## Cu3 Sc1 Y2 (101) in P4/mmm, thickness t = 15.9 Å
DFT (r2SCAN) results
theoretical band gap: 0.0 eV

## N8 Nb1 Ta3 Zn2 in R-3m
hybrid DFT (HSE06) results
theoretical band gap: 0.6 eV

## RbNa2SbO4 in I-42m, (100) surface, 5.9 Å film
r2SCAN+D3(BJ)-ATM results
theoretical band gap: 3.4 eV

## FrCuO2 in Cmcm, (100) surface, 13.7 Å film
hybrid DFT (HSE06) results
theoretical band gap: 2.8 eV

## Al3 Co2 Fe1 (110) in P4/mmm, thickness t = 6.0 Å
hybrid DFT (HSE06) results
theoretical band gap: 0.0 eV

## As2 Ba1 Ir1, film, in (001) orientation,, about 11 Å thick, orientation given in the ordered crystal's axes, with ruthenium in place of the outermost iridium
DFT (r2SCAN) results
theoretical band gap: 0.0 eV

## Cu2 In2 Sb1 (100) in C2/m, thickness t = 12.9 Å
hybrid DFT (HSE06) results
theoretical band gap: 0.0 eV

## Au1 Ba2 Si1 (11-20) in R3m, thickness t = 8.9 Å
hybrid DFT (HSE06) results
theoretical band gap: 0.0 eV

## InAlSe2 in R3m, (11-20) surface, 9.3 Å film
hybrid DFT (HSE06) results
theoretical band gap: 1.2 eV

## LaNi4Zn2 in I4/mmm, (100) surface, 9.3 Å film
DFT (r2SCAN) results
theoretical band gap: 0.0 eV

## Mo1 Si2 Ta3 in Fmm2
HSE12s+SOC results
theoretical band gap: 0.0 eV

## Ga4 Pd1 Sc5 (110) in P4/mmm, thickness t = 4.7 Å
WC results
theoretical band gap: 0.0 eV

## Sc2CuGa3 in P3m1, (11-20) surface, 10.5 Å film
hybrid DFT (HSE06) results
theoretical band gap: 0.0 eV

## Al2 Ga1 Hf3 Ni1 Pd2 in Amm2
HISS results
theoretical band gap: 0.0 eV

## C54 TiGe2 (110), thickness t = 6.5 Å
HSE12 results
theoretical band gap: 0.0 eV
expt.: bulk TiGe2 (Fddd): band gap 0 eV (metallic, no gap)

## Li2 Mg1 O4 Ti1 in I-4m2
hybrid DFT (HSE06) results
theoretical band gap: 3.5 eV

## ordered Cs0.2K0.8H (010) in C2/m, thickness t = 8.1 Å
DFT (PBEsol) results
theoretical band gap: 2.4 eV

## Ag3Cu2 in I4/mmm, (110) surface, 7.9 Å film
DFT (PBEsol) results
theoretical band gap: 0.0 eV

## S2 Te1 Zr1 in Pm
HSE06+D3(BJ) results
theoretical band gap: 0.0 eV

## CrGe2F6 in P-1
LDA+U results
theoretical band gap: 2.2 eV

## In2 Ni2 Sr1, film, in (001) orientation,, about 10 Å thick, orientation given in the ordered crystal's axes, with tin in place of the outermost indium
DFT (r2SCAN) results
theoretical band gap: 0.0 eV

## Mg2 Ru2 Sn1, film, in (100) orientation,, about 10 Å thick, orientation given in the ordered crystal's axes, with cadmium in place of the outermost magnesium
DFT (PBEsol) results
theoretical band gap: 0.0 eV

## Ga1 I5 Na4 (100) in C2/m, thickness t = 19.7 Å
SCAN results
theoretical band gap: 3.4 eV

## V5Ir4Pt in P4/mmm, (101) surface, 10.7 Å film
hybrid DFT (HSE06) results
theoretical band gap: 0.0 eV

## Al1 Nb1 O4 in C2/c
HSEsol results
theoretical band gap: 4.3 eV

## La3IrSn3Ge2 in P-62m, (10-10) surface, 6.6 Å film
DFT (PBEsol) results
theoretical band gap: 0.0 eV

## SrBi2O6 in P63/mcm, (10-11) surface, 6.6 Å film
HISS results
theoretical band gap: 3.3 eV
expt.: bulk SrBi2O6 (P-31m): optical gap 2.0 eV (diffuse reflectance)

## SrAu2Ga2Sn in P-3m1
DFT (PBEsol) results
theoretical band gap: 0.0 eV

## Ba1 Cl1 N3 in P2_1/m
LAK results
theoretical band gap: 4.6 eV

## Na4H4ClF7 in Cm
DFT (PBEsol) results
theoretical band gap: 5.8 eV

## As1 Ca1 F1 Ru1 (100) in P4/nmm, thickness t = 4.0 Å
hybrid DFT (HSE06) results
theoretical band gap: 0.6 eV

## chalcopyrite CuGaSe2 (110), thickness t = 7.9 Å
HSEsol results
theoretical band gap: 2.1 eV
expt.: bulk CuGaSe2 (I-42d): band gap 1.68 eV (bulk)